DFT results

Cu(Mo) Σ11 (113)/[1-10] symmetric tilt grain boundary, fcc Cu host with Mo at the boundary, solute on the most highly compressed Cu site, 0.85 nm² of boundary per solute atom by r2SCAN meta-GGA (remark: this method missed its lab check) -> E_seg relative to a substitutional site in bulk Cu (negative if bound) -0.05 eV